Simulation summary

r²SCAN run on Na2ZnPtO4 (P2/c) finished: CBM effective mass = 1.53 m₀
HSE06 with spin-orbit coupling where it matters, over all directions run on orthorhombic ZnTa2O6 finished: CBM effective mass = 1.94 m₀
r²SCAN+rVV10 run on AlAsO4 (I-4) finished: CBM effective mass = 0.55 m₀
r²SCAN run on CdGeO3 ilmenite (R-3) finished: CBM effective mass = 0.22 m₀
HSE06 with spin-orbit coupling where it matters, over all directions run on BeAl2SiN4 (I-42m) finished: CBM effective mass = 0.37 m₀
r²SCAN+rVV10 run on HgBe2Se3 (Fdd2) finished: CBM effective mass = 0.24 m₀
r²SCAN run on Ca2HfO4 (Pbam) finished: CBM effective mass = 0.72 m₀
r²SCAN+rVV10 run on Ba3MoO6 (R-3) finished: CBM effective mass = 1.45 m₀
r²SCAN, without spin-orbit coupling, over all directions run on MgTeO4 (P2/c) finished: CBM effective mass = 0.40 m₀
r²SCAN, without spin-orbit coupling, over all directions run on MgTe2O5 (Pbcn) finished: CBM effective mass = 1.14 m₀
r²SCAN, without spin-orbit coupling, over all directions run on BaHfN2 (P4/nmm) finished: CBM effective mass = 0.33 m₀
HSE06 with spin-orbit coupling where it matters, over all directions run on CaHfN2 (R-3m) finished: CBM effective mass = 0.31 m₀
r²SCAN+rVV10 run on K2PbCr2O8 (R-3m) finished: CBM effective mass = 1.99 m₀
r²SCAN run on Al2SnO5 (Cmcm) finished: CBM effective mass = 0.41 m₀
HSE06 with spin-orbit coupling where it matters, over all directions run on BaGa2B2O7 (Cmcm) finished: CBM effective mass = 0.44 m₀
r²SCAN, without spin-orbit coupling, over all directions run on scheelite-type HfGeO4 finished: CBM effective mass = 0.89 m₀
HSE06 with spin-orbit coupling where it matters, over all directions run on orthorhombic LaYO3 (Pnma) finished: CBM effective mass = 2.40 m₀
r²SCAN+U+rVV10, without spin-orbit coupling, over all directions run on NaLiNi2I2O12 (P2) finished: CBM effective mass = 4.20 m₀
HSE06 with spin-orbit coupling where it matters, over all directions run on diopside-type CaMgGe2O6 finished: CBM effective mass = 0.41 m₀
r²SCAN, over all directions run on SnIrSe (P21/c) finished: CBM effective mass = 2.25 m₀
r²SCAN+rVV10 run on cubic SrZrO3 (Pm-3m) finished: CBM effective mass = 0.54 m₀
r²SCAN, without spin-orbit coupling, over all directions run on YSb15O24 (Pm) finished: CBM effective mass = 1.41 m₀
HSE06 with spin-orbit coupling where it matters, over all directions run on ZnIn2GeN4 (I-42m) finished: CBM effective mass = 0.14 m₀
HSE06 with spin-orbit coupling where it matters, over all directions run on Sr4Ga6O13 (Iba2) finished: CBM effective mass = 0.33 m₀